crystal; space group; case; theory; energy of substitution [eV]
Ti2Si3C5; Imm2, No. 44; point defect N_C (next to 4 Si), site fraction 1/25; DFT-PBEsol; -1.80